DFT results

crystal, symmetry, functional, result
FeRh6Pd, P4/mmm, r2SCAN, electric field gradient Vzz at Fe -1.04 ×10²¹ V/m²; quadrupole asymmetry parameter for iron 0.00; electric field gradient Vzz at Pd -1.70 ×10²¹ V/m²; quadrupole asymmetry parameter for palladium 0.00; unsigned quadrupole coupling constant (QCC) of Pd 27.1 MHz; max. NQR freq. (Pd) 8.13 MHz
hexagonal Ti3Rh2Sn3, "P-62m, #189", r2SCAN, "volume dependence of the magnetic moment, ∂ln m/∂ln V 3.18; bulk modulus B 133 GPa"
monoclinic Eu2FeVO6, "P2_1/c, #14", HSE06, calculated bandgap Eg for a single spin orientation 4.18 eV
MnFeB3, Cmcm, r2SCAN, bulk elastic modulus 223 GPa
monoclinic SrRhPdBi2, "P2_1/m, #11", r²SCAN+rVV10, imaginary part of the dielectric constant due to interband transitions at 0.5 eV 57; imaginary part of the dielectric constant due to interband transitions at 0.75 eV 39; imaginary part of the dielectric constant due to interband transitions at 1 eV 32; imaginary part of the dielectric constant due to interband transitions at 1.25 eV 24; imaginary part of the dielectric constant due to interband transitions at 1.5 eV 16; imaginary part of the dielectric constant due to interband transitions at 2 eV 7.7
monoclinic Na2LiBO3, "C2, #5", r²SCAN shifted to the HSE06 gap, static refractive index n(0) 1.54; high-frequency dielectric constant ε∞ 2.38; 589 nm refractive index 1.56; long-wavelength refractive-index anisotropy 0.051; Δn(589 nm) 0.054; Vd 59
Rb5LaMo4O16, P2/m, r2SCAN, average Rb Bader charge 0.89 e; average La Bader charge 2.27 e; average Mo Bader charge 2.69 e; average O Bader charge -1.09 e
orthorhombic CaAg2TeS4, "Imma, #74", r2SCAN, lightness (L*) 75; CIE a* -4; CIELAB b* -6; metric chroma C*ab 7
orthorhombic AgCrGeS3, "Cmcm, #63", r²SCAN shifted to the HSE06 gap, static refractive index n(0) 3.19; high-frequency dielectric constant ε∞ 10.1; 589 nm refractive index 3.78; long-wavelength refractive-index anisotropy 0.098; Δn(589 nm) 0.244; direct absorption onset at α = 1 μm⁻¹ 1.80 eV
AlMo4Te4Se4, F-43m, r2SCAN, average Bader volume of Al 7.7 Å3; average Bader volume of Mo 15.1 Å3; average Bader volume of Te 33.8 Å3; average Bader volume of Se 27.0 Å3
monoclinic Ni5Cu5Zn2, "C2/m, #12", r2SCAN, average Bader volume of Ni 11.4 Å3; average Bader volume of Cu 11.1 Å3; average Bader volume of Zn 11.1 Å3
monoclinic RbTiIBr4, "C2/m, #12", r²SCAN+rVV10, unsigned quadrupole coupling constant (QCC) of Ti 12.8 MHz; max. NQR freq. (Ti) 2.52 MHz; electric field gradient Vzz at I 30.5 ×10²¹ V/m²; quadrupole asymmetry parameter for iodine 0.41; unsigned quadrupole coupling constant (QCC) of I 507 MHz; max. NQR freq. (I) 147 MHz
monoclinic K2Ca2NpO6, "C2/m, #12", r2SCAN, electron effective mass along the a axis 16 m0; me*[010] 22 m0
Li2CoGaF8, Cmmm, r²SCAN+U, average Li Bader charge 0.92 e; average Co Bader charge 1.99 e; average Ga Bader charge 2.20 e; average F Bader charge -0.75 e
triclinic C19H13ClN2O2, "P-1, #2", r²SCAN+rVV10 shifted to the HSE06 gap, calculated absorption onset relative to the band gap 0.06 eV; direct absorption onset at α = 10 μm⁻¹ 3.93 eV; direct contribution to the absorption coefficient at 589 nm 0.00 per μm; theoretical maximum power conversion efficiency of a 0.5 μm thick solar cell from direct absorption 11.0 %
rhombohedral Cs2MnSn3O8, "R3m, #160", r²SCAN+U, average Bader volume of Cs 35.6 Å3; average Bader volume of Mn 10.7 Å3; average Bader volume of Sn 10.5 Å3; average Bader volume of O 15.9 Å3
monoclinic lithium yttrium tungstate (LiYW2O8), "P2/c, #13", r2SCAN, me*[010] 3.5 m0; electron effective mass at 9° from the normal to the bc plane 4.8 m0; me* at 9° from c 11 m0
CaLa2VO6, P21/c, r²SCAN+U, energy above hull (E_hull) 25 meV atom⁻¹; mass density 5.76 g/cc
cubic sodium hexafluorophosphate (NaPF6), "Fm-3m, #225", r2SCAN, Pugh's ductility index (B/G) 2.41; speed of sound (longitudinal) 4.19 km/s; speed of sound (transverse waves) 2.16 km/s; average speed of sound 2.42 km/s; Debye temperature (ΘD) 295 K; κ_min 0.79 W m⁻¹ K⁻¹
monoclinic La4CoAu2, "C2/m, #12", r2SCAN, imaginary part of the dielectric constant due to interband transitions at 3 eV 9.8; imaginary part of the dielectric constant due to interband transitions at 5 eV 5.4
Y2MgHfO6, R3, r2SCAN, effective mass of holes in the a–b plane 8.4 m0; hole effective mass along [001] 4.9 m0
tetragonal Y4Ni3In16, "P4/mmm, #123", r2SCAN, width of the photon-energy range with hyperbolic dispersion 0.00 eV; mean interband ε″ (800–2500 nm) 49
TaFeIrPt, Pmmm, r2SCAN, average Bader volume of Ta 12.1 Å3; average Bader volume of Fe 10.7 Å3; average Bader volume of Ir 17.7 Å3; average Bader volume of Pt 17.8 Å3
monoclinic Ba2Zn2P2O, "C2/m, #12", r2SCAN, bulk elastic modulus 61 GPa